## a-In–Ga–Zn–O with cation ratio In:Ga:Zn = 2:1:2, O atom (of those within 4 Å) whose 1s level changes most at an O vacancy (charge +2)
HSE06 on r²SCAN geometries results
remark: such values missed their lab check; a learned potential made the glass; some sites include a lasting rearrangement of the glass
3-site mean of the magnitude of C_Q = eQV_zz/h for O-17 bound to 2 In and 2 Zn: 3.16 MHz
3-site mean of the magnitude of C_Q = eQV_zz/h for O-17 bound to 3 In and 1 Zn: 2.28 MHz
¹⁷O NQCC magnitude abs(C_Q), averaged over the 4 sites where it is bonded to 1 In, 1 Ga and 1 Zn: 5.42 MHz